Computed values

MoIrAl<sub>3</sub> (R-3m) by DFT-r2SCAN → density 7.94 g/cm³, energy above competing phases 76 meV/atom, cohesive energy 5.29 eV/atom, states at Fermi level 0.25 per eV per atom